Simulation summary

Sc2AgAu2Zn3 (space group P-4m2, No. 115) was studied in r2SCAN, where its ε′(633 nm) equals -8.2 and its imaginary part of the dielectric function at 633 nm equals 9.4. Within r2SCAN, BaPdGaGe2 (space group I-4m2) is found to have an ε′(633 nm) of -4.7 and an imaginary part of the dielectric function at 633 nm of 21. Ni2RhCu5 (space group Pbam, No. 55) was studied in r2SCAN, where its ε′(633 nm) equals -10 and its imaginary part of the dielectric function at 633 nm equals 20. Within r2SCAN, NbFe4Zn (space group F-43m, No. 216) is found to have an ε′(633 nm) of 3.2 and an imaginary part of the dielectric function at 633 nm of 26. Li2Pt3Sb2 (space group R3m, No. 160) was studied in r2SCAN, where its ε′(633 nm) equals -9.2 and its imaginary part of the dielectric function at 633 nm equals 13. Within r2SCAN, Sc4MgCo3 (space group P4/mmm, No. 123) is found to have an ε′(633 nm) of 4.5 and an imaginary part of the dielectric function at 633 nm of 16. Ca4MgAl2 (space group R-3m, No. 166) was studied in r2SCAN, where its ε′(633 nm) equals 0.62 and its imaginary part of the dielectric function at 633 nm equals 11. Within r2SCAN, SrIr4SnP2 (space group P4/mmm, No. 123) is found to have an ε′(633 nm) of 5.8 and an imaginary part of the dielectric function at 633 nm of 15.